sinoite (Si2N2O), Sc_{Si} defect, lowest formation energy configuration for each q | DD-r²SCAN (remark: the supercell may bias an open shell's anisotropy; not checked against measurements) | formation energy sensitivity to equibiaxial tensile strain in the (001) plane for the defect with charge 0, ∂E_form/∂ε -201 meV/% | strain derivative of the defect formation energy under uniaxial tension along [100], charge state 0 -133 meV/%
monoclinic HfO2 in P21/c, Nb on Hf's site next to a vacancy of O, in its lowest form at each charge | DD-r²SCAN (remark: the supercell may bias an open shell's anisotropy; not checked against measurements) | formation energy sensitivity to equibiaxial tensile strain in the (001) plane for the defect with charge 0, ∂E_form/∂ε 38 meV/% | strain derivative of the defect formation energy under uniaxial tension along [100], charge state 0 9 meV/%